DFT results

cyclo[BBB] adsorbed on Mo(110) by rev-vdW-DF2 → d_min(B–Mo), adsorbate B to surface Mo 2.15 angstrom, longest intra-adsorbate B-B bond length 1.71 angstrom